Calculated properties

We ran HISS on a Ga vacancy near the interface of Al2O3 on GaN(0001) (3.4 Å into the GaN from interface 1, the Ga face, (0001), of GaN against Al2O3, at a site bonded to 4 N) (remark: one site in one model; a metastable level in HSE06; the defect moves or rebonds away from this site; includes a wider rearrangement of the stack; not converged with the cell's size; the same calculation in HSE06 missed its lab check) and found that its transition level above valence band of GaN (+2/+1) is 3.51 eV. When an N vacancy near the interface of a SiO2 layer on the polar faces of GaN (in GaN, 3.9 Å from interface 1 (GaN (0001), Ga face, against SiO2), 4 Ga neighbours) is calculated with HSE06 (remark: one site in one model; a metastable level; not converged with the cell's size; this method missed its lab check), the transition level above valence band of GaN (+3/+2) is 0.57 eV, the transition level below conduction band of GaN (+3/+2) is 2.64 eV, the transition level above valence band of amorphous SiO2 (+3/+2) is 1.59 eV and the transition level below conduction band of amorphous SiO2 (+3/+2) is 5.88 eV.